Calculated properties

We ran DFT-r2SCAN on Zn on In's site in InGaZnO4 (space group P2/m) (with its cations ordered, on the In site with 6 O neighbours at a mean 2.19 Å, net spin 1 μB at charge 0 and 0 μB at charge -1, in a metastable form at charge -1) (remark: such barriers missed their lab check, and real ones can be far lower) and found that its classical barrier to electron trapping by the defect in charge state 0, from configuration-coordinate curves is 0.50 eV.
When a C atom (in a molecule with no bond to the surface; bonded to H, 2 C and Hf; one of 10 alike) of intact adsorbed HfCp2Cl2 on amorphous SiO₂ with 4.1 OH groups/nm² (coverage 0.69 per nm²) is calculated with HSE06 ΔSCF on r²SCAN+rVV10 geometries (remark: its lab check passed, but had no case like this; one small patch, and a learned potential made the glass; the surface is metastable, as it has a lower form), the BE(C 1s) relative to E_vac of the surface prior to adsorption (single-line experimental calibration) is 290.14 eV.
We ran rev-vdW-DF2//r²SCAN+rVV10 on butanethiol adsorbed on Ru(0001) surface covered by a quarter monolayer of oxygen on hcp sites in a (2×2) pattern (1.01 nm² cell) (remark: not checked against measurements) and found that its non-dissociative adsorption energy (negative if bound) is -1.67 eV.
When interstitial Hf in monoclinic HfO2 (space group P21/c) (net spin 0 μB at charge +2 and 1 μB at charge +1) is calculated with DFT-HSE06 (remark: a lower electronic state was found; such energies were too low in their lab check), the E_em for electron capture at q = +2 (vertical, if radiative) is 0.66 eV and the optical ionization energy (vertical) for electron detrapping from charge +1 is 2.24 eV.